amorphous Hf58Al29Zr13 oxide by r2SCAN with HSE06's shift (remark: a learned potential made the glass) => calculated optical band gap E_g from the Tauc plot 5.50 eV, refractive index at 633 nm 2.004
non-crystalline 52.7Ta2O5·32.1SiO2·15.3PbO by r2SCAN+rVV10 (remark: a learned potential made the glass) => density ρ 6.547 g/cc, Young's modulus 76.0 GPa, mean number of nearest neighbours around a cation 5.25, average nearest-neighbor bond length 1.966 Å, formation energy per atom -2.91 eV per atom
non-crystalline As34Sb27Se39 by r2SCAN+rVV10 (remark: a learned potential made the glass) => density ρ 5.093 g/cc, Young's modulus 21.1 GPa, mean coordination number 2.69, average nearest-neighbor bond length 2.590 Å, formation energy per atom -0.0457 eV per atom
non-crystalline 71ZnO·29SiO2 by r2SCAN+rVV10 (remark: a learned potential made the glass) => density ρ 4.464 g/cc, Young's modulus 89.6 GPa, mean number of nearest neighbours around a cation 4.16, average nearest-neighbor bond length 1.889 Å, formation energy per atom -2.11 eV per atom
amorphous Ta88Al7Nb5 oxide by r2SCAN with HSE06's shift (remark: a learned potential made the glass) => calculated optical band gap E_g from the Tauc plot 4.69 eV, refractive index at 633 nm 2.036
amorphous B54H25N21 at 2.542 g/cm³ by r2SCAN+rVV10 (remark: a learned potential made the glass) => Young's modulus 374 GPa, mean coordination number 4.71, average nearest-neighbor bond length 1.657 Å, formation energy per atom -0.226 eV per atom, P 18 GPa
non-crystalline (SnO2)0.59(ZnO)0.41 by r2SCAN+rVV10 (remark: a learned potential made the glass) => density ρ 6.374 g/cc, Young's modulus 123 GPa, mean number of nearest neighbours around a cation 5.32, average nearest-neighbor bond length 2.050 Å, formation energy per atom -1.71 eV per atom
non-crystalline Si0.91Ca0.09O1.586N0.216 by r2SCAN+rVV10 (remark: a learned potential made the glass) => density ρ 2.460 g/cc, Young's modulus 82.8 GPa, mean number of nearest neighbours around a cation 4.12, average nearest-neighbor bond length 1.738 Å, formation energy per atom -2.72 eV per atom
non-crystalline As33Sb28Se23S16 by r2SCAN with HSE06's shift (remark: a learned potential made the glass) => refractive index at 1550 nm 3.453
non-crystalline 52.9HfO2·41.3SiO2·5.8Al2O3 by DFT-r2SCAN (remark: a learned potential made the glass) => static dielectric constant 10.1
amorphous Zn31Al30In26Ga13 oxide by DFT-r2SCAN (remark: a learned potential made the glass) => static dielectric constant 12.8
non-crystalline As17Sb50Se24S9 by r2SCAN+rVV10 (remark: a learned potential made the glass) => density ρ 5.389 g/cc, Young's modulus 24.8 GPa, mean coordination number 2.79, average nearest-neighbor bond length 2.690 Å, formation energy per atom -0.0334 eV per atom
non-crystalline Si0.63Al0.37O0.965N0.567 by DFT-r2SCAN (remark: a learned potential made the glass) => static dielectric constant 7.64
amorphous Si14Te86 by r2SCAN+rVV10 (remark: a learned potential made the glass) => density ρ 5.192 g/cc, Young's modulus 18.8 GPa, mean coordination number 2.40, average nearest-neighbor bond length 2.695 Å, formation energy per atom 0.0769 eV per atom
amorphous Ge46As16Se38 by r2SCAN+rVV10 (remark: a learned potential made the glass) => density ρ 4.798 g/cc, Young's modulus 35.9 GPa, mean coordination number 3.10, average nearest-neighbor bond length 2.470 Å, formation energy per atom -0.0554 eV per atom
amorphous Si89Y11 oxynitride with 12% N by DFT-r2SCAN (remark: a learned potential made the glass) => calculated band gap E_g including band-tail states 4.06 eV
non-crystalline 56.1Ta2O5·30.8Nb2O5·13.1ZrO2 by DFT-r2SCAN (remark: a learned potential made the glass) => static dielectric constant 19.3
non-crystalline 47.1Ta2O5·22.1ZrO2·19.1BaO·11.8SiO2 by r2SCAN with HSE06's shift (remark: a learned potential made the glass) => calculated optical band gap E_g from the Tauc plot 4.90 eV, refractive index at 633 nm 2.015
non-crystalline 41.4Ta2O5·14.8Ga2O3·26.6GeO2·17.2ZrO2 by DFT-r2SCAN (remark: a learned potential made the glass) => static dielectric constant 15.2
amorphous In76Ga14Zn10 oxide by r2SCAN+rVV10 (remark: a learned potential made the glass) => density ρ 6.603 g/cc, Young's modulus 108 GPa, mean number of nearest neighbours around a cation 5.37, average nearest-neighbor bond length 2.115 Å, formation energy per atom -1.79 eV per atom
non-crystalline 69TiO2·31ZrO2 by r2SCAN with HSE06's shift (remark: a learned potential made the glass) => calculated optical band gap E_g from the Tauc plot 4.11 eV, refractive index at 633 nm 2.342
non-crystalline Hf0.53Al0.47O1.284N0.321 by r2SCAN with HSE06's shift (remark: a learned potential made the glass) => calculated optical band gap E_g from the Tauc plot 4.18 eV, refractive index at 633 nm 2.061
amorphous Si19Ge11Sb8Te62 by DFT-r2SCAN (remark: a learned potential made the glass) => static dielectric constant 17.8
amorphous Si79Ta21 oxide by a learned potential => density ρ 3.210 g/cc, total atom concentration 63.97 atoms/nm³, mean cation co-ordination number 4.226
non-crystalline 46.2ZnO·18.3In2O3·35.5ZrO2 by r2SCAN with HSE06's shift (remark: a learned potential made the glass) => refractive index at 633 nm 2.082
amorphous Ti81Hf11Bi8 oxide by r2SCAN+rVV10 (remark: a learned potential made the glass) => density ρ 5.106 g/cc, Young's modulus 127 GPa, mean number of nearest neighbours around a cation 5.81, average nearest-neighbor bond length 2.001 Å, formation energy per atom -3.22 eV per atom
non-crystalline 77Y2O3·14.2SiO2·8.8TiO2 by DFT-r2SCAN (remark: a learned potential made the glass) => static dielectric constant 17.1
non-crystalline 41.8Al2O3·34SiO2·24.1HfO2 by DFT-r2SCAN (remark: a learned potential made the glass) => static dielectric constant 8.53
non-crystalline 46.1TiO2·21.2La2O3·32.7HfO2 by r2SCAN+rVV10 (remark: a learned potential made the glass) => density ρ 6.344 g/cc, Young's modulus 108 GPa, mean number of nearest neighbours around a cation 6.43, average nearest-neighbor bond length 2.210 Å, formation energy per atom -3.63 eV per atom
amorphous Sb17Te83 by r2SCAN+D3 (remark: a learned potential made the glass) => formation energy per atom 0.0557 eV per atom
non-crystalline Hf0.54Al0.29Y0.17O0.941N0.553 by DFT-r2SCAN (remark: a learned potential made the glass) => static dielectric constant 18.2
amorphous Si50Ba34Zr16 oxide by DFT-r2SCAN (remark: a learned potential made the glass) => static dielectric constant 10.3